First-principles data

formula, space group, system, functional, adsorption energy of whole NH3 in r2SCAN [eV]
orthorhombic Sc2Ge3, #71, (011) slab, r²SCAN, -1.03
orthorhombic Ba2CuZn, #38, (001) slab, r²SCAN, -0.51
Ti8CN3, C2/m, (20-1) surface, r²SCAN, -0.93
cubic Ta4C3N, #221, (100) slab, r²SCAN, -1.08
tetragonal tantalum phosphide, #109, (103) slab, r²SCAN, -1.28
trigonal Ce3P2Te, #164, (10-12) slab, r²SCAN, -0.89
Ba3O, Cmme, (001) surface, r²SCAN, -0.63
antiperovskite Ni3InN, -, (100) slab, r²SCAN, -0.46
hexagonal C40 titanium disilicide, -, (10-11) slab, r²SCAN, -0.92
orthorhombic Y3Ni4P4, #71, (017) slab, r²SCAN, -1.09
B2 LaZn, -, (211) slab, r²SCAN, -0.79
orthorhombic Hf2ZrAs, #63, (130) slab, r²SCAN, -1.31
tetragonal Gd2Hg, #139, (110) slab, r²SCAN, -0.87
CaSn, Cmcm, (100) surface, r²SCAN, -0.92
orthorhombic LaZn3In, #67, (110) slab, r²SCAN, -0.88
orthorhombic TiCoSi, #62, (101) slab, r²SCAN, -1.28